Calculated properties

* Hf₀.₅Zr₀.₅O₂ (polar orthorhombic, Pca2_1) with Mg on 3.12% of cation sites and O-site vacancies of which 1.56% of O sites are compensating and 1.56% uncompensated, no applied stress, random alloy modelled by one Zr₁₆Hf₁₅MgO₆₂ SQS, single-domain, axis convention: 1 the longest axis, 3 parallel to P on the fluorite-referenced branch: r2SCAN+rVV10 (remark: not checked against measurements) stiffness matrix element C11 361 GPa, stiffness matrix element C22 390 GPa, stiffness matrix element C33 384 GPa, stiffness matrix element C23 127 GPa, stiffness matrix element C13 109 GPa, stiffness matrix element C12 141 GPa
* A-La₂O₃, Ni(La) defect, charge +1, spin 2, about Cs symmetry, nucleus: La with 7 O at 2.32 to 2.68 Å, 5.97 Å from the atom with the most spin: PBEsol on HSE06 geometries (remark: a lower, rearranged state exists) Voronoi atomic spin population ρ 0.009 electrons
* hexagonal SiC [P6₃mc, #186], Ni_i at the Si-terminated core of the 90° Shockley partial of a basal-plane dislocation, 4H polytype, Burgers vector 1/3⟨1-100⟩, line along ⟨11-20⟩, glide plane (0001), core structure: glide set, with the single-period reconstruction, one defect per 12.3 Å of line: HSE06 on r2SCAN geometries (remark: the same calculation in r2SCAN missed its lab check in Si; the clean core has a lower form, which was corrected for) binding energy to the dislocation in charge state 0 (positive = attractive) 1.62 eV, binding energy to the dislocation in charge state +1 (positive = attractive) 2.17 eV
* bare NiAl(110) surface, ordered monolayer of the thiol C18H38S (R-SH → RS* + ½ H2, R = octadecyl), grafting density 4.33 molecules/nm², 1 per simulation cell: rev-vdW-DF2 number of gauche dihedrals in the tail chains 0 per cell, average number of bonds formed with the substrate 3 per molecule, average S(molecule)–Ni(surface) bond distance 2.27 Å, S(molecule)–Al(surface) bond length 2.65 Å
* bare WC(0001), ending in W, ordered monolayer of the thiol C6H6S (R-SH → RS* + ½ H2, R = phenyl), grafting density 3.42 molecules/nm², 1 per simulation cell: optB88-vdW on rev-vdW-DF2 geometries (remark: not checked against measurements; noisy by about 0.05 eV) bare-surface work function Φ0 5.07 eV
* non-crystalline In–Ga–Zn oxide with [In]:[Ga]:[Zn] = 3:1:1, O atom (neighbours Ga at 1.91 Å (which has 4 O), Zn at 2.05 Å (4 O), In at 2.27 Å (5 O), In at 2.32 Å (5 O); 2.73 Å from the defect) at an O vacancy (charge 0; the missing O was bonded to 3 In; nearest metals In at 1.7 Å, In at 1.9 Å, In at 2.0 Å, In at 3.6 Å and Zn at 3.7 Å): r2SCAN ΔSCF (remark: not checked against measurements; a learned potential made the glass) XPS chemical shift ΔEb of the O 1s level relative to its mean in the defect-free film 0.20 eV
* a CuInP2S6-type monolayer of CuAlP2Se6, relaxed from a polar start, dipole pointing up: LDA (remark: not checked against measurements; another form is lower than the polar one) E_VBM − E_vac (top side) -5.466 eV, energy of the conduction band bottom with the top-side vacuum level set to zero -4.015 eV
* a-ZnSnO₃, reaction Zn-O + NH3 → Zn-NH2 + H-O of one molecule with one Zn-O bond, at one 1.96 Å bond picked for a low product, with the attacked Zn bonded to 4 O, and the leaving O to 3 Zn and 1 Sn at angles of 98°, 109° and 148° to the bond: r2SCAN on r2SCAN+rVV10 geometries (remark: barely checked against measurements; a learned potential made the glass; other bonds change too; probably about 0.2 eV too low, to judge by coupled cluster on molecules; the search is unsure in glasses with a metal; includes the molecule's move from another atom, where it may react more easily; the attacked bond doesn't fully break) ETS − E(lowest state of the molecule beside the bond) 1.12 eV
* C-type Y₂O₃, (Hf(Y) + Hᵢ) complex, charge +1, spin 1/2, on the Y site with 6 O at a mean 2.28 Å, about C1 symmetry, nucleus: H with 6 O at 2.38 to 2.59 Å and 4 Y at 2.41 to 2.49 Å, part of the defect and with the most spin: PBEsol on HSE06 geometries (remark: this charge is never the stable one) isotropic hyperfine constant a of the ¹H nucleus 900 MHz, axial component b of the ¹H hyperfine tensor (with A∥ = a + 2b) 0.85 MHz, Voronoi atomic spin population ρ 0.520 electrons
* aqueous cleavage of the Si-C bond of Si(OH)2-CH2 in the ring Si(OH)2CH2(SiH2CH2)2 (a cluster model of SiC or SiCO) by HF, associative attack at 1 molar etchant, with 3 more water molecules included explicitly: ωB97M-V/C-PCM//B3LYP-D4 (remark: this method missed its lab check; a lower path may exist) Gibbs energy of activation at 25 °C taken as the largest increase from the reactants or any preceding minimum 174.5 kJ/mol, log10 of the Eyring rate constant per bond (s⁻¹) at 25 °C and 1 M etchant -17.8
* 2-atom Fe nucleus on an Ag(111) substrate, lowest-energy structure found, unreacted with the surface: r2SCAN+rVV10 (remark: this method missed its lab check) Eb/n relative to isolated adatoms (positive = attractive) 0.23 eV, reaction energy for cluster(N) → cluster(N−1) + isolated adatom, all adsorbed 0.45 eV, energy per atom relative to the bulk metal 2.24 eV, mean adsorption energy per atom relative to free atoms (positive = exothermic) 2.65 eV
* polar o-ZrO₂ with 6.25% of the cations replaced by Al, placed by filling adjacent cation planes normal to its b axis in turn, and 1.56% of the O sites vacant for compensation, shift-across path via Pbcm (O crosses the cation planes), homogeneous reversal, Zr₃₀Al₂O₆₃ cell, zero stress: HSE06 on r2SCAN+rVV10 geometries (remark: not checked against measurements) activation barrier for ferroelectric switching 174.1 meV per formula unit
* amorphous gallium-zinc oxide (1:5 Ga:Zn), O atom (neighbours Zn at 1.98 Å (which has 4 O), Zn at 2.02 Å (4 O), Zn at 2.10 Å (3 O), Zn at 2.16 Å (4 O), Zn at 2.30 Å (4 O); 2.86 Å from the defect) at an O vacancy (charge 0; the missing O was bonded to 4 Zn; nearest metals Zn at 1.5 Å, Zn at 1.5 Å, Zn at 1.9 Å, Zn at 2.4 Å and Zn at 3.4 Å), 1 eV broadening applied, energy calibrant: measured ZnO peak: r2SCAN with a full core hole (remark: not checked against measurements; a learned potential made the glass) O K-edge absorption intensity at the top of peak 1 of 2 (as a cross section) 0.87 Mb, O K-edge absorption cross section at the 2nd of 2 peaks 0.94 Mb
* amorphous InGaZnO₄ with 6.9 OH groups/nm², surface O atom (bonded to Ga, and to Zr of the adsorbate; 0.3 Å below the adsorbate-free surface's top heavy atom) beside the adsorbed product of the step O-H* + O-Zr(C5H5)(NMe2)2* → (O)2Zr(C5H5)(NMe2)* + HNMe2 (earlier: ZrCp(NMe2)3 binds at O-H and loses NMe2 as HNMe2), adsorbed at an areal density of 0.86/nm²: r2SCAN+rVV10 (remark: one small patch, and a learned potential made the glass; the surface is metastable, as it has a lower form; the product may have lower forms) O–Ga bond length 1.92 Å, distance from surface O to the bonded Zr atom of the adsorbate 1.88 Å
* the reaction SiH3CH3* → CH3* + SiH3* on Si-terminated PtSi(011) (axes b < a < c) precovered with 5.1 F per nm², 1.58 nm² cell: r2SCAN+rVV10//rev-vdW-DF2 (remark: the same calculation in rev-vdW-DF2 missed its lab check on clean surfaces' barriers; the surface itself rearranges; the layer rearranges into a higher form than its reference, and a lower one may exist) reverse barrier referenced to the products adsorbed separately 2.23 eV
* monoclinic HfO2 [P21/c], vanadium (V, which isn't a vacancy) on Hf's site, charge -1, spin 1, about C1 symmetry, nucleus: Hf with 7 O at 2.04 to 2.25 Å, 3.4 Å from the atom with the most spin: r2SCAN on HSE06 geometries (remark: hardly checked against measurements for such a metal; the isotropic part lacks core polarization) Hf-177 isotropic HFCC 2.81 MHz, axial part (A∥ − A_iso)/2 of the ¹⁷⁷Hf hyperfine tensor 0.13 MHz
* product complex of the vapor-phase ligand redistribution MoH(O)₂F + SiH₄ → MoH₂(O)₂ + SiH₃F, singlet spin state: PBE0-D3(BJ)//ωB97X-D3(BJ) (remark: not checked against measurements) enthalpy minus the summed enthalpies of the isolated reactants, all at 298 K 4.5 kJ/mol
* borosilicate glass with four B to 15 Si (modelled as Si30B8O72), reaction Si-O + H2 → Si-H + H-O of one molecule with one Si-O bond, at one 1.63 Å bond picked for a low transition state and for a low product, with the attacked Si bonded to 4 O, and the leaving O to 1 B and 1 Si at an angle of 137° to the bond, with the molecule beside it, before it reacts: r2SCAN+rVV10 (remark: the glass is a bond-switching model) partial charge of the attacked silicon from Bader analysis 3.27 e, Bader charge of the leaving oxygen -1.62 e, partial charge (Bader) on the attacking H of the molecule 0.00 e, net atomic charge of the transferred H from Bader analysis 0.01 e
* cyclo[CCHCHCHCH] adsorbed on Si-terminated NiSi2(111) precovered with 15.6 Si per nm², simulation cell of 1.15 nm² in the surface plane: RPBE//rev-vdW-DF2 (remark: the same calculation in rev-vdW-DF2 missed its lab check on clean surfaces; the surface itself rearranges; the layer rearranges into a lower form than its reference) formation energy relative to CH₄(g) and H₂(g) 6.51 eV
* one Cl atom on free-standing monolayer h-BN with a single B vacancy whose 3 rim atoms are replaced by O: transition-state theory on rev-vdW-DF2 on r2SCAN+rVV10 geometries (remark: not checked against measurements; bonds of the sheet break open; the atom probably desorbs more easily than it passes; rough, by a factor of ten or more; no tunnelling) lg(k_cross/s⁻¹) for the barrier through the sheet (from the landing site, 25 °C) -47.4, lg(k_cross/s⁻¹) for the barrier through the sheet (from the landing site, 400 °C) -14.9
* (011) twin boundary in MnP-type NiSi with interstitial B, one impurity atom per 0.66 nm²: RPBE (remark: not checked against measurements) Rice-Wang strengthening energy per solute atom (positive = strengthening, negative = embrittling), solute left at its as-cleaved site -0.77 eV
* gaseous SnEt2Cl2, name: dichlorodiethyltin: G0W0@ωB97X-D3(BJ)//ωB97X-D3(BJ) EB of occupied level 1 (numbered from the HOMO, degenerate levels grouped) 10.2 eV
* dissociation of SiH₂Cl₂* into SiHCl₂* and H* on the Si-terminated C54 TiSi₂(111) surface precovered with 5.9 I atoms/nm², simulation cell of 1.36 nm² in the surface plane: r2SCAN+rVV10//rev-vdW-DF2 (remark: the same calculation in rev-vdW-DF2 missed its lab check on clean surfaces' barriers; the layer has a lower arrangement that the search missed; the surface itself rearranges; counts from the reactant's rearranged layer; the top may be too high, as its layer is in a higher form than the reactant's) apparent activation barrier, referenced to the gas-phase reactant 0.70 eV
* a-GeSe, reaction Ge-Ge + H2S → Ge-SH + H-Ge of one molecule with one Ge-Ge bond, for a typical Ge–Ge bond of 2.72 Å, with 2 Se and 1 Ge neighbors on the attacked atom and 2 Se and 2 Ge on the leaving atom, whose other bonds make angles of 114°, 115° and 127° with this bond: PBE0-D3(BJ) on r2SCAN+rVV10 geometries (remark: not checked against measurements; a learned potential made the glass; other bonds change too; includes a lasting rearrangement of the glass) energy of the unreacted molecule adjacent to the bond vs. the isolated molecule and guest-free glass 1.02 eV
* Co(0001) (clean surface), O atom (bonded to 3 Co of the surface) of the adsorbed product of the step OH* → O* + H* (earlier: OH is adsorbed alone), adsorbed at an areal density of 1.19/nm²: PBEsol ΔSCF on r2SCAN+rVV10 geometries (remark: the product may have lower forms) BE(O 1s) relative to the Fermi edge with single-line experimental calibration 529.66 eV
* non-crystalline In–Ga–Zn oxide with [In]:[Ga]:[Zn] = 1:4:1, Ga atom (neighbours O at 1.80, 1.86, 1.86 and 1.87 Å; nearest metal Ga at 3.11 Å; 2.56 Å from the defect) at an O vacancy (charge +2; the missing O was bonded to 1 In and 2 Ga; nearest metals Ga at 2.6 Å, In at 2.6 Å, Ga at 2.8 Å, Ga at 3.0 Å and Ga at 3.2 Å): r2SCAN ΔSCF (remark: not checked against measurements; a learned potential made the glass; without the cell's charged background, about 0.2 eV higher per unit of positive charge) XPS chemical shift ΔEb of the Ga 2p level relative to its mean in the defect-free film 0.09 eV
* beta-Ga₂O₃ [C2/m, #12], Cd(Ga) defect, charge +1, spin 1, on the Ga site with 6 O at a mean 2.00 Å, about Cs symmetry, nucleus: O with 3 Ga at 1.88 to 2.04 Å and 1 Cd at 2.20 Å, 2.78 Å from the atom with the most spin, mean of 2 alike: HSE06 atomic p spin population ρp (PAW sphere) 0.095 electrons
* unmodified molybdenum (110), ordered monolayer of the thiol C7H8S (R-SH → RS* + ½ H2, R = benzyl), grafting density 3.58 molecules/nm², 1 per simulation cell: r2SCAN+rVV10 on rev-vdW-DF2 geometries (remark: not checked against measurements) SAM formation energy per molecule vs the unfunctionalized surface and gas-phase precursor (negative if exothermic) -3.19 eV, bare-surface work function Φ0 4.76 eV
* gaseous Fe(CO)3(PF3), name: tricarbonyl(trifluorophosphine)iron: ωB97X-D3(BJ) (remark: a ground state's spin is unsure) largest angle subtended at Fe by C and P 99 deg
* SiH₃N(CH₃)₂ on Co/Si-terminated CoSi(100) with 3.2 Me-amd nm⁻² preadsorbed, 1.56 nm² cell, Me-amd: N,N'-dimethylacetamidinate: optB88-vdW//rev-vdW-DF2 (remark: the same calculation in rev-vdW-DF2 missed its lab check on clean surfaces; it may split as it lands; the layer has a lower arrangement that the search missed) adsorption energy (negative values indicate binding) -0.52 eV
* bare, unpassivated amorphous Al₂O₃, Cl atom (bonded to Al of the surface) of reacted SiH2Cl2 (split into ClH2Si (on O) and Cl (on Al)), adsorbed at an areal density of 0.90/nm²: PBEsol ΔSCF on r2SCAN+rVV10 geometries (remark: its lab check passed, but had no case like this; one small patch, and a learned potential made the glass; other products may be lower) Cl 2p3/2 binding energy (referenced to the vacuum level of the adsorbate-free surface, calibrated to one measured line) 204.35 eV
* the reaction Al(EtCp)I2* → AlI2* + (EtCp)* on Al/Ir-terminated IrAl(110): harmonic transition-state theory on RPBE//rev-vdW-DF2 (remark: an adsorbate's ring lies on the surface, and has nearly left its metal; further bonds break past the saddle) log10(kf/s⁻¹) at 200 °C 6.1, log10(kf/s⁻¹) at 300 °C 7.4, log10(kf/s⁻¹) at 400 °C 8.3